First-principles data

We ran B3LYP-D4/C-PCM on the intermediate in the aqueous cleavage of the Al-N bond of AlCl2(H2O)-NHAl(OH)2(H2O) (a cluster model of AlN) by H3PO4 (3 further explicit waters, etchant at 1 mol/L, a path on which the metal first binds the new group; at this point: with the bond whole and a new group other than water on the metal) and found that its Al-N distance (bond to the leaving group) is 1.984 Å. We ran ωB97X-V on the reactant complex of the gas-phase ligand exchange Mo(N(CH3)2)4 + AlCl3 → Mo(N(CH3)2)3Cl + Al(N(CH3)2)Cl2 (singlet) (remark: spin-contaminated) and found that its Al-N distance (bond that the reaction forms) is 1.92 Å and its Al-N Mayer bond order (bond that the reaction forms) is 0.68.